Calculated properties

monoclinic ZrO₂, oxygen-site carbon (C_O), -2 charged defect at the triply coordinated oxygen position | r²SCAN | distance from C to Zr (the nearest Zr) 2.03 Å | stretching force constant between C and Zr (the nearest Zr) 13.9 eV/Å² | distance from C to Zr (the 2nd nearest Zr) 2.04 Å | stretching force constant between C and Zr (the 2nd nearest Zr) 12.2 eV/Å² | distance from C to Zr (the 3rd nearest Zr) 2.10 Å | stretching force constant between C and Zr (the 3rd nearest Zr) 8.4 eV/Å²